Calculated properties

O1-nickel dioxide, applied [11-20]–[1-100] shear of +1.12% by LDA => calculated minimum direct band gap 1.128 eV
monoclinic ordered SnSe0.5Te0.5 (Cm), fixed Pb2SeTe cell by rev-vdW-DF2 => calculated minimum direct band gap 0.753 eV
SrTe3 (P-421m), at 2 GPa by PBEsol => calculated minimum direct band gap 0.728 eV
Cs2CaClI3 (Immm) by r2SCAN0 => calculated minimum direct band gap 6.151 eV
Na2AlH5 (P4/mmm), +3.6% biaxial strain in the (110) plane, other dimensions held by AM05 => calculated minimum direct band gap 1.964 eV
rhombohedral Al7Sb5As2 (R3m), external pressure of 3 GPa by LAK => calculated minimum direct band gap 1.153 eV
monoclinic C6N12O16 (P21/c) by DD-PBE0 => calculated minimum direct band gap 5.978 eV
triclinic BSeS (P-1) by r2SCAN+D3(BJ) => calculated minimum direct band gap 2.229 eV
trigonal Ga2SiGeO6 (P31m) by TPSS => calculated minimum direct band gap 3.034 eV
monoclinic ordered KTe0.75Se0.25 (Pm) by Hartree-Fock => calculated minimum direct band gap 7.218 eV
Mg2AlSbN4 (Pmn21) by DD-PBE0 => calculated minimum direct band gap 3.407 eV
monoclinic BiAs7S12 (Pm), under biaxial strain of +0.8% in the (010) plane by r2SCAN+rVV10 => calculated minimum direct band gap 1.182 eV
rhombohedral InGa3BP5 (R3m), under biaxial strain of -2.25% in the (11-20) plane by PBEsol (remark: doubtful: the gap is so narrow that the bands may be crossed or inverted) => calculated minimum direct band gap 0.100 eV
orthorhombic Ga2BN3 (Imm2), external pressure of 5 GPa by GW (G₀W₀@HSE06) => calculated minimum direct band gap 4.782 eV
CuCoSnSe4 (Imma), +3% biaxial strain in the (001) plane by r²SCAN => calculated minimum direct band gap 0.440 eV
monoclinic Li4CdN2 (C2/m) by HSE06 => calculated minimum direct band gap 2.425 eV, directionally averaged hole effective mass (harmonic mean) 1.098 m_0, median photon energy hν for optical transitions 4.891 eV
CaAs (P-62m), +0.5% uniaxial strain along [0001] by HSE06 => calculated minimum direct band gap 1.551 eV
Pb3Se2Te (P2/m) by r²SCAN => calculated minimum direct band gap 0.505 eV
orthorhombic RbKC2O2 (Cmcm), under uniaxial strain of +3% in the [010] direction by PBEsol => calculated minimum direct band gap 2.183 eV
monoclinic W3Se4STe (Cm) by r2SCAN+D3(BJ) => calculated minimum direct band gap 1.647 eV
tetragonal Ba5P2OSe (P4/mmm) by RS-DDH => calculated minimum direct band gap 1.274 eV
orthorhombic CN (Pnnm) by HSE06 => calculated minimum direct band gap 6.129 eV, Hill shear modulus 365.9 GPa, Hill Young's modulus EH 830.5 GPa, isotropic Poisson ratio (VRH) 0.135, aggregate compressional wave velocity VP 15.62 km/s, polycrystalline transverse sound velocity 10.15 km/s
Ga4B3P7 (R3), on the lattice of Ga4B3As7 by HSE06 => calculated minimum direct band gap 2.891 eV
monoclinic Al2BNP2 (Cm) by HSE06 => calculated minimum direct band gap 1.117 eV